When WTiRu2C4 in Pmm2 is calculated with hybrid DFT (HSE06), the calculated VBM–CBM gap is 0.00 eV. When Na2TlBiI3Br3 in #1 is calculated with PET-OMat-S (machine-learned potential), the volume per atom is 39.9 Å^3/atom. When Zn4SeTe3 in #156 is calculated with DFT (r2SCAN), the directionally averaged hole effective mass (harmonic mean) is 0.278 m₀. We ran DFT (PBEsol) on Li2Hg2PSb in R3m (-0.5% uniaxial strain along [1-100]) (remark: without LO-TO splitting) and found that its highest Γ-point phonon frequency is 301 cm⁻¹. When TaWN2 in #36 is calculated with DFT-LDA, the volume per atom is 10.2 Å^3/atom. We ran DFT (PBEsol) on Ag2Se in #62 and found that its K0 is 81 GPa. We ran DFT (r2SCAN) on Hg3PtSn8 in #221 and found that its volume per atom is 27.5 Å^3/atom. We ran DFT (PBEsol) on TaIr5 in #65 (-0.75% biaxial strain in the (001) plane) and found that its lowest Γ-point phonon frequency excluding acoustic modes (imaginary reported as negative) is 120.6 cm⁻¹. We ran PET-OMat-S (machine-learned potential) on Mg2Cu3S4Te in #160 (-1.5% uniaxial strain along [0001]) and found that its elastic strain energy is 1.135 meV per atom and its uniaxial stress (tension positive) is -1.155 GPa. When Al2SbAs in #123 is calculated with DFT-LDA, the volume per atom is 20.3 Å^3/atom. When TaW5Nb2 in #139 is calculated with DFT (PBEsol), the lowest Γ-point phonon frequency excluding acoustic modes (imaginary reported as negative) is 142.0 cm⁻¹, the ρph(300 K) in the ab plane is 3.736 μΩ·cm, the ρc (phonon-limited, 300 K) is 3.762 μΩ·cm, the e-ph coupling constant is 0.202 and the electron mean free path λ (300 K) is 22.77 nm. We ran BEEF-vdW on Ta2Nb2Pt in #8 and found that its volume per atom is 17.7 Å^3/atom. When BaBO3 in #1 (at 1.5 GPa) is calculated with DFT (r2SCAN) (remark: doubtful: two programs disagree under PBEsol), the length of lattice vector a is 3.758 Å, the cell length b is 5.438 Å, the ρ is 4.376 g/cm³, the longest B–neighbour distance in the first coordination sphere is 1.432 Å and the volume change is -5.357 %. When ScGaAl2N4 in Cmmm is calculated with DFT-LDA, the calculated VBM–CBM gap is 2.01 eV. When Ba3SnS4O in #160 is calculated with TASK, the calculated VBM–CBM gap is 3.66 eV. We ran r²SCAN+rVV10 on Au3In in Pm-3m (on the lattice of Pd3In) and found that its density of states N(E) averaged over approximately EF ± 0.2 eV is 0.265 states/eV per atom and its Fermi-surface average of vF is 13.27 10⁵ m/s.